Calculated properties

Within rev-vdW-DF2, rhodium atom replacing tungsten in a free-standing 2H-WSe$_{2}$ monolayer (remark: a lower bound, as the guest's own compounds aren't counted; not checked against measurements) is found to have a formation energy of the neutral defect under W-rich conditions, with μ_Rh referenced to fcc Rh of 2.78 eV and a formation energy of the neutral defect under Se-rich conditions, with μ_Rh referenced to fcc Rh of 1.30 eV.
Within r2SCAN+rVV10, Zr on Mo's site in free-standing monolayer 2H-MoS2 (remark: not checked against measurements) is found to have an uncharged-defect formation energy (μ_Zr from hcp Zr, μ_Mo from bcc Mo) of -0.41 eV.